Cd4Zn4Te3S5 (space group Cm)
functional: Stillinger-Weber (force field)
transverse wave speed c_T in a polycrystalline solid: 2.576 km/s
Debye temperature from elastic constants: 290.9 K